Simulation summary

Mo4P3 (Pnma); rev-vdW-DF2 (remark: not checked against measurements); formation energy per atom (from solid Mo and black phosphorus): -0.57 eV per atom
one Fe atom on substrate-free monolayer 1H-TaS2 with an isolated O_S point defect in the top S sublayer, where it lands from above; rev-vdW-DF2 (remark: the same calculation in r2SCAN+rVV10 missed its lab check); vertical displacement from the sheet midplane, upward positive: 1.98 Å
aqueous cleavage of the Si-H bond of Si(BH3⁻)(SiH3)(OH)-H (a cluster model of silicon with boron) by F⁻, 3 further explicit waters, etchant at 1 mol/L, associative path; r²SCAN-D4/SMD//B3LYP-D4 (remark: this method missed its lab check; continuum solvation is poor at so high a charge); Gibbs energy of activation at 25 °C taken as the largest increase from the reactants or any preceding minimum: 103.3 kJ/mol; log10 of the per-bond transition state theory rate in s⁻¹ at 25 °C in 1 M etchant: -5.3
an isolated pair of neutral Br and Ir atoms, lowest electronic state found, relative to the separate atoms; scalar-relativistic r²SCAN (remark: not checked against measurements; lacks spin-orbit coupling, which matters here); pair potential V(r) at r = 1.8 Å: 0.751 eV; pair potential V(r) at r = 2 Å: -2.297 eV; pair potential V(r) at r = 2.2 Å: -3.255 eV
bare (0001)-oriented ruthenium surface, ordered monolayer of the alkyne C20H38 (R-C≡CH → RCC* + ½ H2, R = octadecyl), 3.97 molecules per nm², 1 per cell; optB88-vdW on rev-vdW-DF2 geometries (remark: this kind of calculation missed its lab check; such changes were mostly too negative; noisy by about 0.05 eV); work-function modification Δϕ due to the coating: -1.24 eV
t-ZrO2:Sc (P42/nmc) with 6.25% Sc on the cation sublattice and 1.56% charge-compensating V_O on the O sublattice, clamped to the polar phase's (111) plane at +2% biaxial strain, in its own lowest orientation, one quasi-random Zr30Sc2O63 cell; PBEsol (remark: not checked against measurements; the tetragonal cell is distorted, and is tetragonal only on average); mean optical dielectric constant: 5.43
Ni-site Co in the Σ5 (310)/[001] symmetric tilt GB of NiAl with the CsCl structure, 1.29 solute atoms per nm²; r2SCAN (remark: the solute's site lies off the boundary plane; the functionals differ on the solute's moment); magnetic moment of the Co solute: 1.15 μB
initially bare wurtzite ZnO(10-10), after adsorbing 4.5 H per nm², reaction H(g) → H(surface), 1.34 nm² cell; RPBE//r²SCAN+rVV10 (remark: not checked against measurements); integral reaction energy at this coverage, averaged from zero coverage: -2.45 eV
gaseous WO2(OiPr)2⁻, doublet, anion of: diisopropoxodioxotungsten; ωB97X-D3(BJ); smallest tungsten–oxygen internuclear separation (central atom to ligand): 1.744 Å; longest W(center)–O(ligand) distance: 1.979 Å; smallest ∠(O–W–O): 85 deg; widest O–W–O angle: 115 deg
amorphous In2O3 (a-In2O3), In atom (bonded to 6 O; 3.21 Å from the defect) at interstitial H (charge +1; as a hydroxyl; nearest metals In at 2.5 Å, In at 2.5 Å, In at 2.7 Å, In at 2.8 Å and In at 2.9 Å); LAK on r²SCAN geometries (remark: such values missed their lab check, which had only other elements; a learned potential made the glass; the sign means little, as η is near 1); ¹¹⁵In quadrupolar coupling constant C_Q: -118 MHz
amorphous Ga-Zn-O with Ga:Zn = 1:5, Zn atom (neighbours O at 1.88, 1.93 and 1.98 Å; H at 1.59 Å; nearest metal Ga at 2.97 Å; 1.59 Å from the defect) at interstitial H (charge 0; as H on metal; nearest metals Zn at 1.6 Å, Zn at 1.7 Å, Zn at 2.6 Å, Zn at 2.7 Å and Ga at 3.3 Å); r2SCAN (remark: a learned potential made the glass; the structure isn't a minimum in HSE06; this form is never the stable one in HSE06); l = 0 component of the spin population in the atom's PAW augmentation sphere: 0.003 electrons; l = 1 projected spin population in the atom's PAW augmentation sphere: 0.013 electrons; on-site d spin population (PAW sphere): 0.069 electrons
isolated system of one neutral molybdenum atom and one neutral osmium atom, lowest electronic state found, head-on collision, by centre-of-mass energy; scalar-relativistic MP2 (remark: not checked against measurements; less sure, as one determinant describes the pair poorly); classical turning point at 300 eV: 0.944 Å